Simulation summary

* CsHO (No. 36): r²SCAN lowest zone-center optical phonon frequency (negative if imaginary) 53.72 1/cm, average electronic part of the relative permittivity 2.770, zero-frequency electronic refractive index (directional average) 1.664
* La6N2Se3S (No. 5): GGA-PBEsol heat of formation -1.79 eV atom⁻¹
* Li2AgPO4 (No. 121): r²SCAN heat of formation -2.17 eV atom⁻¹
* TaNbV2O10 (No. 38): r²SCAN (remark: without LO-TO splitting) highest-frequency Γ mode without LO–TO splitting 998 1/cm
* Ti3GeO8 (C222): GGA-PBEsol G_VRH 63.14 GPa, Hill-averaged Young's modulus 170.6 GPa, highest phonon frequency at q = 0 for the cell used in the calculation 806.5 1/cm, mixing energy relative to TiO2 and GeO2 in the I41/amd structure 7.235 meV atom⁻¹, Poisson's ratio from the Hill-averaged bulk and shear moduli 0.351, aggregate compressional wave velocity VP 8.040 km s⁻¹
* stannite Cu2CdGeSe4, -0.8% axial strain in the [100] direction: r2SCAN+D3(BJ)-ATM volume 22.8 Å^3/atom
* Cu2GaScTe4 (No. 82): DD-RSH-CAM+SOC theoretical band gap 1.42 eV
* BaPbTe2 (No. 166), in the unit cell of BaCaTe2: GLLB-SC theoretical direct band gap 2.898 eV
* Sc2GeSi2 (No. 127): SG4 volume 17.4 Å^3/atom
* ScNbO4 (No. 30): GGA-PBEsol G_VRH 65.92 GPa, Hill-averaged Young's modulus 174.5 GPa, Poisson's ratio from the Hill-averaged bulk and shear moduli 0.324, aggregate compressional wave velocity VP 7.226 km s⁻¹, shear sound speed (polycrystalline) 3.691 km s⁻¹
* W5Ag (No. 65), under biaxial strain of -1% in the (001) plane: BEEF-vdW density of states within about 0.2 eV of the Fermi energy 0.842 states/eV per atom, strain energy 4.706 meV atom⁻¹, mean in-plane stress σ∥ (positive = tensile) -4.663 GPa
* Cs2HgClBr3 (Immm): r²SCAN lowest zone-center optical phonon frequency (negative if imaginary) 31.74 1/cm, average electronic part of the relative permittivity 3.364, zero-frequency electronic refractive index (directional average) 1.834